First-principles data

DFT-LDA gives Sn2S3Se (space group Pm) (remark: doubtful: it includes the strain energy of another functional's geometry) a ΔE relative to the P-1 configuration of 1.868 meV atom⁻¹.